Computed values

formula, space group, theory, net moment [μB per atom]
cubic cesium cadmium trichloride, Pm-3m, r2SCAN+rVV10, 0.0
FeVO4, Cc, HSE06, 0.0
BiAsI5Cl, P-1, r2SCAN+D4, 0.0
La3Y2Sb3As, P63/mcm, r2SCAN, 0.3
Ca2Hf5O12, P-1, PBE, 0.0
OsTa3Se2, P4mm, r2SCAN+rVV10, 0.0
AgFePdF6, R3, r2SCAN+U, 0.3
SrLaCr2As4, P21/m, PBE, 0.0